Simulation summary

Compound; Space group; System; Functional; Remark; Result
tetragonal Al2ZnPtY; I4mm, no. 107; H_{i}^{0} center, 25 atoms per supercell, pure elements as reference; TM; doubtful: it includes the strain energy of another functional's geometry; formation energy E_f 0.17 eV
NbSn2S6; R-3; neutral Sn interstitial, 36-atom cell, from the pure elements; rVV10; -; formation energy E_f -0.84 eV
monoclinic Al6AgNiRu2; C2, no. 5; Zn_{Al} center (site 4 of 6), 1 of 18 replaced; HSE06; -; average DOS within approximately ±0.4 eV of the Fermi level 0.175 states/eV per atom
tetragonal Ag4Au4Pt; I4/mmm, no. 139; (001) surface, film thickness 6.2 Å; HSE06; -; calculated band gap 0.00 eV
Sc2PBi; P63/mmc; -; PET-OMat-S (machine-learned potential); -; "C44 50.53 GPa; Poisson's ratio (Voigt–Reuss–Hill average) 0.317"
monoclinic indium orthotantalate; -; -; mBJ; -; "calculated widest band gap in the vicinity of the Fermi level 5.276 eV; calculated electronic gap between occupied and empty levels 5.276 eV"
rhombohedral Y2CBr2; R-3m, no. 166; -; optB88-vdW; doubtful; harmonic average of the effective mass of holes over crystal directions 0.893 m_e
tetragonal In5YLa4; P4/mmm, no. 123; -; r²SCAN; -; "unit cell dimension a 3.864 Å; c 20.11 Å; density ρ 6.740 g/cm^3; average nearest-neighbour interatomic distance 3.370 Å; shortest nearest-neighbor distance 3.249 Å"